Simulation summary

1. amorphous InGaZnO4 of low density (5.53 g/cm³), O atom (bonded to 2 Ga and 1 Zn; 3.85 Å from the defect) at an O vacancy holding one H (charge -1; as H on metal; the missing O was bonded to 1 In, 1 Ga and 1 Zn; nearest metals Zn at 1.8 Å, In at 2.4 Å, Ga at 2.8 Å, In at 2.9 Å and Zn at 3.0 Å): LAK on r2SCAN geometries (remark: such values missed their lab check; a learned potential made the glass; metals trap two of the electrons, and in HSE06 such forms are almost never as stable as charge +1; includes a lasting rearrangement of the glass) quadrupole coupling C_Q of ¹⁷O 5.06 MHz